Calculated properties

Calculations on the recoil ejection of F from the surface of H-terminated Si(100)-(2×1) (initially one H per dimer atom) with 6.8 H atoms per nm² replaced by F (outward normal impulse on an outermost fluorine atom bound to 1 surface silicon atom, 1.18 nm² simulation cell at 0 K) with PBEsol on r2SCAN geometries (remark: the same calculation in r2SCAN missed its lab check on differences between elements' cohesive energies) yield a vertical dissociation energy for removing a neutral fluorine atom at fixed geometry of 6.09 eV.